a-InGaZnO4 (low density, 4.75 g/cc), Ga atom (bonded to 4 O; 3.75 Å from the defect) at an O vacancy holding one H (charge +1; as H on metal; the missing O was bonded to 2 In and 1 Ga; nearest metals Ga at 1.8 Å, In at 2.3 Å, In at 2.4 Å, Ga at 3.3 Å and Zn at 3.4 Å) by LAK on r2SCAN geometries (remark: such values missed their lab check; a learned potential made the glass) → quadrupole coupling C_Q of ⁷¹Ga 25.0 MHz